When triclinic La3Y3TaNbSe14 (P1, No. 1) is calculated with MACE-MPA-0 (machine-learned potential) (remark: without LO-TO splitting), the highest-frequency Γ mode without LO–TO splitting is 247 cm^-1.
We ran r2SCAN on tetragonal LiBiSe2 (P4mm, No. 99) (remark: without LO-TO splitting) and found that its highest-frequency Γ mode without LO–TO splitting is 202 cm^-1.